Simulation summary

Formula  System  Theory  Remark  Result
amorphous Ga-Zn-O with Ga:Zn = 5:1  O atom (bonded to 3 Ga at 1.88 to 1.95 Å), quenched sample no. 3, free of defects  r2SCAN meta-GGA  such values missed their lab check; a learned potential made the glass  C_Q (e²qQ/h) of ¹⁷O 4.54 MHz; electric field gradient asymmetry parameter 0.24
amorphous InGaZnO_x (In/Ga/Zn molar ratio 2/3/1)  O atom (bonded to 1 In, 2 Ga and 1 Zn; 3.53 Å from the defect) at interstitial H (charge -1; as a hydroxyl; nearest metals Ga at 2.5 Å, In at 2.7 Å, In at 2.8 Å, In at 3.0 Å and Ga at 3.0 Å)  r2SCAN meta-GGA  such values missed their lab check; a learned potential made the glass; it may ionize in a larger cell; metals trap two of the electrons, and in HSE06 such forms are almost never as stable as charge +1  C_Q (e²qQ/h) of ¹⁷O -3.39 MHz; electric field gradient asymmetry parameter 0.20
amorphous In-Ga-Zn oxide (In:Ga:Zn = 1:4:1)  O atom (bonded to 3 Ga; 2.87 Å from the defect) at an O vacancy (charge 0; the missing O was bonded to 3 Ga; nearest metals Ga at 1.4 Å, Ga at 1.7 Å, Ga at 2.0 Å, Ga at 3.3 Å and Ga at 3.7 Å)  r2SCAN meta-GGA  such values missed their lab check; a learned potential made the glass; includes a lasting rearrangement of the glass  C_Q (e²qQ/h) of ¹⁷O 5.54 MHz; electric field gradient asymmetry parameter 0.34
amorphous Ga-Zn-O with Ga:Zn = 1:5  O atom (bonded to 4 Zn; 3.09 Å from the defect) at interstitial H (charge -1; as a hydroxyl; nearest metals Zn at 2.2 Å, Zn at 2.4 Å, Zn at 2.4 Å, Zn at 2.4 Å and Zn at 2.8 Å)  HSE06 on r²SCAN geometries  such values missed their lab check; a learned potential made the glass; it may ionize in a larger cell; metals trap two of the electrons, and in HSE06 such forms are almost never as stable as charge +1; includes a lasting rearrangement of the glass  C_Q (e²qQ/h) of ¹⁷O 1.07 MHz
amorphous InGaZnO_x (In/Ga/Zn molar ratio 3/1/1)  O atom (bonded to 3 In; 3.19 Å from the defect) at interstitial H (charge -1; as H on metal; nearest metals Zn at 1.6 Å, In at 1.9 Å, In at 3.0 Å, In at 3.4 Å and In at 3.5 Å)  HSE06 on r²SCAN geometries  such values missed their lab check; a learned potential made the glass; usually not the lowest form at this charge  C_Q (e²qQ/h) of ¹⁷O 3.97 MHz
amorphous InGaZnO4 (cooled at 270 K/ps)  O atom (bonded to 1 In, 1 Ga and 1 Zn; 2.03 Å from the defect) at interstitial H (charge +1; as a hydroxyl; nearest metals Zn at 2.3 Å, Zn at 2.6 Å, In at 2.7 Å, Ga at 2.7 Å and Zn at 2.7 Å)  HSE06 on r²SCAN geometries  such values missed their lab check; a learned potential made the glass  C_Q (e²qQ/h) of ¹⁷O 5.72 MHz
amorphous In-Zn-O with In:Zn = 1:5  O atom (bonded to 4 Zn; 2.93 Å from the defect) at an O vacancy with one H 2.3 Å away (charge -1; as H on metal; the missing O was bonded to 1 In and 4 Zn; the metals nearest to the vacant site are Zn at 1.5 Å, Zn at 1.7 Å, Zn at 2.0 Å, Zn at 2.4 Å and In at 2.4 Å)  HSE06 on r²SCAN geometries  such values missed their lab check; a learned potential made the glass; it may ionize in a larger cell; metals trap two of the electrons, and in HSE06 such forms are almost never as stable as charge +1; the sign means little, as η is near 1  C_Q (e²qQ/h) of ¹⁷O -3.00 MHz
amorphous In-Ga-O with In:Ga = 1:5  O atom (bonded to 2 In and 2 Ga; 2.64 Å from the defect) at interstitial H (charge +1; as a hydroxyl; nearest metals Ga at 2.3 Å, Ga at 2.5 Å, Ga at 2.5 Å, Ga at 2.7 Å and Ga at 3.2 Å)  HSE06 on r²SCAN geometries  such values missed their lab check; a learned potential made the glass  C_Q (e²qQ/h) of ¹⁷O -2.73 MHz